Simulation summary

Interstitial C next to interstitial O in 4H-SiC [P63mc] (4H polytype, charge +1, spin 1/2, about Cs symmetry, nucleus: Si with 3 C at 1.72 to 1.79 Å and 1 O at 1.74 Å, 1.72 Å from the atom with the most spin) was studied in DD-PBE0 on HSE06 geometries (remark: the isotropic part lacks core polarization), where its A<sub>iso</sub>(²⁹Si) equals 31.5 MHz and its anisotropic ²⁹Si hyperfine constant b (A∥ = a + 2b) equals 1.00 MHz.
Within DD-PBE0 on HSE06 geometries, a pair made of carbon incorporated on the silicon sublattice and oxygen incorporated on the nitrogen sublattice in beta-Si<sub>3</sub>N<sub>4</sub> (charge -2, spin 1/2, on the N site with 3 Si at a mean 1.74 Å, about C1 symmetry, nucleus: Si with 4 N at 1.72 to 1.77 Å, 3.04 Å from the atom with the most spin) (remark: the isotropic part lacks core polarization) is found to have an A<sub>iso</sub>(²⁹Si) of -17.8 MHz and an anisotropic ²⁹Si hyperfine constant b (A∥ = a + 2b) of -2.60 MHz.
Within PBEsol on HSE06 geometries, interstitial vanadium in diamond cubic Si (charge +1, spin 2, about D2d symmetry, nucleus: Si with 4 Si at 2.33 to 2.41 Å and 1 V at 2.48 Å, 2.48 Å from the atom with the most spin, mean of 4 alike) (remark: the ground state is unsure; not a gapped ground state in this method; the isotropic part lacks core polarization) is found to have an A<sub>iso</sub>(²⁹Si) of 3.82 MHz and an anisotropic ²⁹Si hyperfine constant b (A∥ = a + 2b) of -0.71 MHz.
A pair made of arsenic incorporated on the silicon sublattice and nitrogen incorporated on the oxygen sublattice in quartz (SiO<sub>2</sub>) [P3<sub>2</sub>21, trigonal] (charge -1, spin 1/2, about C1 symmetry, nucleus: Si with 4 O at 1.60 to 1.63 Å, 3.08 Å from the atom with the most spin) was studied in HSE06 hybrid DFT (remark: this charge is never the stable one; the isotropic part lacks core polarization), where its A<sub>iso</sub>(²⁹Si) equals 11.4 MHz and its anisotropic ²⁹Si hyperfine constant b (A∥ = a + 2b) equals -0.85 MHz.
Iron incorporated on the silicon sublattice in Si<sub>2</sub>N<sub>2</sub>O [Cmc2<sub>1</sub>, orthorhombic] (charge +1, spin 3/2, about C1 symmetry, nucleus: Si with 1 O at 1.61 Å and 3 N at 1.71 to 1.76 Å, 3.14 Å from the atom with the most spin) was studied in DD-PBE0 on HSE06 geometries (remark: the ground state is unsure; the isotropic part lacks core polarization), where its A<sub>iso</sub>(²⁹Si) equals -11.9 MHz and its anisotropic ²⁹Si hyperfine constant b (A∥ = a + 2b) equals -0.83 MHz.